| crystal | symmetry | system | theory | remark | result |
|---|---|---|---|---|---|
| Ti2RuPd | P4/mmm | 99Ru Mössbauer spectroscopy | r²SCAN | - | ruthenium isomer shift referenced to metallic ruthenium 0.07 mm/s; quadrupole coupling eQV_zz at the Ru site -0.28 mm/s; EFG tensor eigenvalue V_zz for Ru -3.68 ×10²¹ V/m²; η_Q(Ru) 0.00 |
| C12H4Cl3O5S5 | P-1 | - | r²SCAN+rVV10 | - | average C Bader charge 0.08 e; average H Bader charge 0.19 e; average O Bader charge -1.29 e; average S Bader charge 1.04 e; average Cl Bader charge -0.14 e |
| MgAlF5 | C2/c | - | HSE06 | - | computed min. direct gap 9.51 eV; computed band gap with SOC 9.51 eV |
| Na2Co2MnO6 | C2/m | - | r²SCAN+U | - | average Bader volume per Na atom 7.9 Å3; average Bader volume per Co atom 7.3 Å3; average Bader volume per Mn atom 6.7 Å3; average Bader volume per O atom 12.6 Å3 |
| Sc2ZnSi2 | P4/mbm | - | r²SCAN | - | CIELAB lightness 74; CIELAB a* 1; CIELAB b* -4; chroma C* 4 |
| CuMn3O8 | R-3m | - | r²SCAN+U+rVV10 | - | Mn quadrupolar coupling magnitude 16.6 MHz; highest NQR transition frequency for Mn 4.98 MHz |
| CsLi6IrO6 | R-3m | - | r²SCAN | - | d_NN(Li–O) 1.93 Å; d_NN(Ir–O) 2.01 Å; d_NN(Cs–Li) 3.00 Å |
| VNiPt | Imm2 | - | r²SCAN | - | d_NN(V–Ni) 2.57 Å; d_NN(Ni–Pt) 2.61 Å |
| Cs2K3NpO6 | C2/m | 237Np Mössbauer spectroscopy | r²SCAN | - | Np IS vs. NpAl2 -80 mm/s; quadrupole coupling eQV_zz at the Np site -13.79 mm/s; EFG tensor eigenvalue V_zz for Np -7.05 ×10²¹ V/m²; η_Q(Np) 0.32 |
| ZrPd5Al4 | P4/mmm | - | r²SCAN | - | ω_p 6.37 eV; Fermi-surface rms average of v_F 7.29 ×10⁵ m/s; figure of merit ρ_0λ 9.45 ×10⁻¹⁶ Ω m²; plasma frequency along the direction where it is lowest 4.56 eV; largest principal plasma frequency 7.10 eV; ρ_0λ along the best axis 7.57 ×10⁻¹⁶ Ω m² |
| CaCuSi3 | I4mm | - | r²SCAN | - | cell volume per atom 16.8 Å³/atom |
| Ce2H2IBr3 | P3m1 | - | r²SCAN+rVV10 | - | mean energy of the filled iodine 5p states measured from the valence band edge -2.90 eV; 4p-projected electron count per Br site in the occupied bands 5.3; mean energy of the filled bromine 4p states measured from the valence band edge -3.83 eV |
| Na3Ac2(BO3)3 | Amm2 | - | r²SCAN | - | a-axis hole effective mass 2.6 mₑ; effective mass of holes in the b direction 8.2 mₑ; hole effective mass along the c axis 14 mₑ |
| K2CdPH | P21/m | - | HSE06 | - | computed band gap E_g 2.06 eV |
| Ca2RhP | Amm2 | - | r²SCAN | - | average Ca Bader charge 1.35 e; average Rh Bader charge -1.32 e; average P Bader charge -1.38 e |
| NiRh2Pd | P4/mmm | - | r²SCAN | - | d_NN(Ni–Rh) 2.58 Å; d_NN(Pd–Pd) 2.67 Å |
| Mg2NiIn | P63/mmc | - | r²SCAN | - | reflectance dip wavelength 510 nm; reflectance at the dip 53 % |
| Cs2TlLaO4 | I-4 | - | r²SCAN+rVV10 shifted to the HSE06 gap | - | ordinary refractive index at 589 nm 1.98; n (E ∥ c, λ = 589 nm) 1.89 |
| gadolinium oxyhydride | F-43m | - | r²SCAN | - | E above hull 0.0 meV per atom; E_coh 5.47 eV atom⁻¹; ρ 7.49 g/cm³ |
| VCuZnAl | P4mm | - | r²SCAN | - | resistivity–mean free path product along the worst axis 26.0 ×10⁻¹⁶ Ω m² |
| CsCdIBr2 | P21/m | - | r²SCAN+rVV10 shifted to the HSE06 gap | - | index of refraction along b at a wavelength of 589 nm 1.87; refractive index at 589 nm for light polarized nearly perpendicular to the ab plane 1.90; n(589 nm) at 4° from the a axis 1.96 |
| ScHfRuIr | F-43m | - | r²SCAN | - | reflectance dip wavelength 420 nm; reflectance at the dip 38 % |
| LiEr2(SO4)2F3 | Pbcn | - | r²SCAN | - | EFG tensor eigenvalue V_zz for Li 0.093 ×10²¹ V/m²; η_Q(Li) 0.65; Li quadrupolar coupling magnitude 0.090 MHz; highest NQR transition frequency for Li 0.048 MHz; EFG tensor eigenvalue V_zz for S -0.71 ×10²¹ V/m²; η_Q(S) 0.91 |
| SrLaMg | I4mm | - | r²SCAN | - | resistivity–mean free path product along the worst axis 324 ×10⁻¹⁶ Ω m² |
| Gd3Zn11 | Immm | 155Gd Mössbauer spectroscopy | r²SCAN | - | average isomer shift relative to the SmPd3 source 0.46 mm/s |
| NbFe4B2 | Cmmm | - | r²SCAN | - | Nb local moment -0.11 μB; B local moment -0.07 μB |
| C20H25NO5 | P1 | - | r²SCAN+rVV10 | - | elastic stiffness constant C11 20.0 GPa; elastic stiffness constant C12 8.3 GPa; elastic stiffness constant C13 8.8 GPa; elastic stiffness constant C22 20.4 GPa; elastic stiffness constant C23 8.9 GPa; elastic stiffness constant C33 21.0 GPa |
| Ba3Y4Te8 | C2/m | - | r²SCAN+rVV10 | - | N(E_F) including spin-orbit coupling 0.32 per eV per atom |
| WPd5Ag2 | I4/mmm | - | r²SCAN | - | d_NN(Pd–Pd) 2.70 Å; d_NN(W–Pd) 2.70 Å; d_NN(Ag–Ag) 2.81 Å |
| CoRuTe4 | P21/c | - | r²SCAN | - | 5p-projected electron count per Te site in the occupied bands 4.1; centroid of the occupied Te 5p PDOS (E_F = 0) -3.99 eV |
| Ir4Zn2SnGe | P4/mmm | - | r²SCAN | - | average Ir Bader charge -0.77 e; average Zn Bader charge 0.65 e; average Sn Bader charge 1.04 e; average Ge Bader charge 0.73 e |
| Cu2Zn7Ga2 | C2/m | - | r²SCAN | elastically unstable | ρ 7.64 g/cm³ |